First-principles data

Si(001)-(2×1) surface terminated with hydrogen except at the reaction site, band of the antisymmetric deformation of GeH3 bonded to Si (4 modes per cell) at the reacting site after the step Ge2H6(g) → GeH3* + GeH3* (at the two atoms of one dimer (bare Si and bare Si)), 2.4 nm² cell
functional: rev-vdW-DF2
remark: not checked against measurements; the product may have lower forms
out-of-plane IR intensity per cell: 3.4 km/mol